{"formula": "L10 NiFe", "sg": "P4/mmm, #123", "xc": "LDA", "remark": "doubtful: it includes the strain energy of another functional's geometry", "enthalpy of mixing ΔH_mix with respect to pure Fm-3m nickel and Fm-3m iron [meV/atom]": -97.50}